Co₃Si₂ [No. 164], (0001) facet, 9.3 Å thick film | DFT-r2SCAN | WF 4.43 eV
Ta₅S₈, Nb atom occupying a Ta lattice site (site 1 of 3) in a sheet, 1 in every 10 substituted | DFT-PBEsol | calculated energy of the lowest unoccupied state relative to the highest occupied state 0.000 eV
Ru₅Zr₄Sc [No. 123] | DFT-HSE06 | density of electronic states g(E) within roughly 0.2 eV on either side of the Fermi level 0.209 states/eV per atom
ordered Hf₀.₂₅Zr₀.₇₅Sb₀.₅As₀.₅ [No. 156], neutral Hf antisite on the Sb site (next to 3 Hf and 3 Zr), 32-atom supercell | DFT-HSE06 | density of electronic states g(E) within roughly 0.4 eV on either side of the Fermi level 0.423 states/eV per atom
AlIn₂P₂As [No. 156], Cd atom occupying an In lattice site (site 1 of 4), 1 in every 16 substituted | DFT-r2SCAN (remark: doubtful: the moment doesn't fit the electron count, so bands are partly filled on this k-mesh) | M_tot per cell 0.555 μ_B | maximum local spin moment 0.069 μ_B
Ir₇Ti₄Si₆ [No. 229], Ta atom occupying a Ti lattice site, 1 in every 8 substituted | DFT (LDA) | density of electronic states g(E) within roughly 0.4 eV on either side of the Fermi level 0.774 states/eV per atom
Sc₃Y₃C₂ [No. 5] | DFT-HSE06 | formation energy -0.30 eV atom⁻¹
WMgSe₄ [No. 13] | DFT-PBEsol | formation energy -0.42 eV atom⁻¹